{"formula": "CuZn₂P₂O₈", "sg": "P1̄", "case": "(001) facet, 12.3 Å slab", "xc": "r²SCAN", "surface energy per unit area [J/m^2]": 0.39}
{"formula": "PtPd₃P", "sg": "C2/m", "case": "(110) facet, 10.6 Å slab", "xc": "r²SCAN", "surface energy per unit area [J/m^2]": 1.72}
{"formula": "K₂AuAgO₄", "sg": "Amm2", "case": "(010) facet, 4.3 Å slab", "xc": "PBEsol", "surface energy per unit area [J/m^2]": 0.17}
{"formula": "double perovskite MgLa₂ZrO₆", "case": "(010) facet, 8.6 Å slab", "xc": "TM", "remark": "doubtful: it includes the strain energy of another functional's geometry", "surface energy per unit area [J/m^2]": 1.35}
{"formula": "Ni₆ZnGa₈", "sg": "R3̄", "case": "(0001) facet, 9.7 Å slab", "xc": "MACE-MPA-0 (machine-learned potential)", "surface energy per unit area [J/m^2]": 1.27}
{"formula": "stishovite (silica)", "case": "(100) facet, 8.4 Å slab", "xc": "BKS (force field)", "surface energy per unit area [J/m^2]": 3.04, "experimental value": "SiO2 (phase not stated): mean surface energy = 0.307 J/m² (silica)"}
{"formula": "MoPt₆Ni₅", "sg": "Immm", "case": "(001) facet, 17.1 Å slab", "xc": "PBEsol", "surface energy per unit area [J/m^2]": 2.36}
{"formula": "ScInS2", "sg": "P63/mmc", "case": "(11-20) surface, 7.3 Å film", "xc": "r2SCAN+SOC", "remark": "doubtful: it includes the strain energy of another functional's geometry", "surface energy per unit area [J/m^2]": 0.60}
{"formula": "Pd₃Au₃Cu₂", "sg": "Immm", "case": "(100) facet, 3.9 Å slab", "xc": "PET-MAD-S 1.6 (machine-learned potential)", "surface energy per unit area [J/m^2]": 1.54}
{"formula": "ScHfSn", "sg": "P4/nmm", "case": "(100) facet, 8.4 Å slab", "xc": "PET-OMat-S (machine-learned potential)", "surface energy per unit area [J/m^2]": 1.46}
{"formula": "MgSO₄ (magnesium sulfate)", "sg": "I4̄", "case": "(100) facet, 10.4 Å slab", "xc": "LDA", "remark": "doubtful: it includes the strain energy of another functional's geometry", "surface energy per unit area [J/m^2]": 0.45}
{"formula": "LiAlO₂ (lithium aluminate)", "sg": "I4₁/amd", "case": "(110) facet, 5.5 Å slab", "xc": "LDA", "remark": "doubtful: it includes the strain energy of another functional's geometry", "surface energy per unit area [J/m^2]": 2.17}
{"formula": "PdAuBi₆", "sg": "R3̄", "case": "(112̄0) facet, 10.5 Å slab", "xc": "HSE06", "remark": "doubtful: it includes the strain energy of another functional's geometry", "surface energy per unit area [J/m^2]": 0.45}
{"formula": "WRh₃", "sg": "I4/mmm", "case": "(100) facet, 5.7 Å slab", "xc": "HSE06", "remark": "doubtful: it includes the strain energy of another functional's geometry", "surface energy per unit area [J/m^2]": 3.09}
{"formula": "MgIn₂Se₄ (magnesium indium selenide)", "sg": "I4̄2m", "case": "(101) facet, 15.5 Å slab", "xc": "MACE-MPA-0 (machine-learned potential)", "surface energy per unit area [J/m^2]": 0.37}
{"formula": "α″-Fe₈N", "case": "(101) facet, 16.5 Å slab", "xc": "PBEsol", "surface energy per unit area [J/m^2]": 2.78}